First-principles data

AsTe$_3$ (P321) was studied in r2SCAN+rVV10, where its calculated bandgap equals 1.12 eV. Within HSE06, Cs2AgNbS4 (Fddd) is found to have a calculated bandgap of 3.18 eV. Within HSE06, uranyl selenate (P2$_1$/c) is found to have a calculated bandgap of 4.41 eV. KBa23Co7O36(NO4) (C2) was studied in HSE06, where its calculated bandgap equals 2.21 eV.